We ran SevenNet-0 (machine-learned potential) on PtGe (space group P2₁3) and found that its lowest q = 0 optical phonon frequency ν_opt (minus sign if imaginary) is -25.96 1/cm. We ran rVV10 on ordered Cd₀.₅Hg₀.₅S (space group C2) and found that its atomic volume is 23.5 A^3/atom.